Calculated properties

According to r2SCAN, aluminium nitride (AlN) (+3% [1-100]/[11-20] shear strain) has a strain-induced change in total energy of 3.948 meV/atom and a τ_shear of 4.051 GPa. At the rev-vdW-DF2 level, TaSiC2 in R3m, no. 160 shows a density of states within about 0.2 eV of the Fermi energy of 0.426 states/eV per atom and a mean Fermi speed of 3.783 10⁵ m/s. According to SCAN, Be2Pb5S5Se2 in Cm, no. 8 (remark: doubtful: it includes the strain energy of another functional's geometry) has a formation energy per atom of -0.64 eV atom⁻¹. According to LDA, CuWSe4 in P2/c, no. 13 has a density of states within about 0.4 eV of the Fermi energy of 0.549 states/eV per atom. At the r2SCAN level, Ag2Sb2MnSe6 in C2/c, no. 15 shows a volume per atom of 24.0 Å^3/atom. At the r2SCAN level, Hf4ZrRh in P4/mmm (+0.5% uniaxial strain along [001]) shows a density of states within about 0.2 eV of the Fermi energy of 0.923 states/eV per atom, a strain-induced change in total energy of 0.045 meV/atom and a uniaxial normal stress (compression negative) of 0.382 GPa. At the revTPSS level, PbCa2CuSi2O8 in P-3m1, no. 164 shows a volume per atom of 12.2 Å^3/atom. At the PBEsol level, In2Al7 in P-31m, no. 162 shows a volume per atom of 18.4 Å^3/atom. At the r2SCAN level, BaFeRhO6 in P312, no. 149 (P = 1.5 GPa) shows a magnetic moment of 0.56 μB per atom. At the BEEF-vdW level, CoNiPt2 in Pmmm, no. 47 (Pmmm chemical order, 50% hetero-pairs) shows a density of states within about 0.4 eV of the Fermi energy of 1.230 states/eV per atom, a spin polarisation near the Fermi level of -44.91 % and a largest single-site spin moment (m_max) of 1.903 Bohr magnetons. According to r2SCAN, NbPt in P2/m, no. 10 has a density of 14.77 g cm⁻³, a nearest-neighbor distance averaged over all atoms of 2.796 angstrom, a unit cell dimension a of 5.004 angstrom, a length of lattice vector b of 2.796 angstrom, a cell length c of 7.097 angstrom and a lattice angle β of the conventional cell of 102.0 deg. At the r2SCAN level, YHf2Al4 in I4/mmm, no. 139 (under biaxial strain of +0.8% in the (001) plane) shows an out-of-plane strain normal to (001) of -0.548 %. At the PBEsol level, Mo3V2 in P4/mmm, no. 123 (fixed Mo3Cr2 cell) shows a nearest-neighbor distance averaged over all atoms of 2.604 angstrom and an average distance from the V site to its 8 nearest neighbors of 2.601 angstrom. According to PET-OMAD-S (machine-learned potential), Al2In2NPAs2 in Aem2 has a volume per atom of 21.1 Å^3/atom. At the r2SCAN level, Rb2CaMgBi2 in P-4m2, no. 115 shows a shear modulus (VRH average) of 10.99 GPa, a modulus of elasticity (Hill average) of 27.71 GPa, an elastic stiffness c11 of 41.01 GPa, an elastic stiffness c12 of 8.38 GPa and an elastic stiffness c13 of 11.60 GPa. According to PBEsol+D3(BJ), rutile stannic oxide in P42/mnm, no. 136 (remark: doubtful: it includes the strain energy of another functional's geometry) has a relative energy vs. the P1 polymorph of -642.4 meV/atom.